First-principles data

LiAgF2 (space group Cm), uniaxial [100] strain of -1.6% by GGA-PBEsol => strain energy Es 0.517 meV per atom, uniaxial stress (tension positive) -0.818 GPa
AuBiNb2O6 (space group Pmm2), (100) biaxial strain, ε = -1.5% by GGA-PBEsol => strain energy Es 2.833 meV per atom, average of the two in-plane principal stresses (tension taken as positive) -2.040 GPa
CrMoN2 (space group P-3m1), (10-10) biaxial strain, ε = -0.5% by MACE-MPA-0 (machine-learned potential) => strain energy Es 1.068 meV per atom, average of the two in-plane principal stresses (tension taken as positive) -3.694 GPa
CdS (space group P6_3mc), uniaxial [0001] strain of -0.75% by Stillinger-Weber (force field) => strain energy Es 0.488 meV per atom, uniaxial stress (tension positive) -0.842 GPa
orthorhombic La2Ti2O7 (space group Cmc2_1), (010) biaxial strain, ε = -0.5% by SevenNet-l3i5+D3(BJ) (machine-learned potential) => strain energy Es 0.665 meV per atom, average of the two in-plane principal stresses (tension taken as positive) -1.710 GPa
BaSrCuO3 (space group Imm2), (001) biaxial strain, ε = -1.5% by SevenNet-l3i5 (machine-learned potential) => strain energy Es 3.588 meV per atom, average of the two in-plane principal stresses (tension taken as positive) -2.408 GPa
hexagonal-diamond Ge (space group P63/mmc), +2.4% shear strain between [11-20] and [0001] by r²SCAN => strain energy Es 2.072 meV per atom, shear stress τ 1.063 GPa
Ba2ZrTiO6 (space group P4/mmm), +2% uniaxial strain along [001] by rigid-ion Morse (force field) => strain energy Es 3.996 meV per atom, uniaxial stress (tension positive) 4.495 GPa